YScO2S(100) surface in No. 99, terminated by a half layer of YO over ScOS, from the bulk band edges; HSE06; conduction band minimum below the vacuum level: 0.50 eV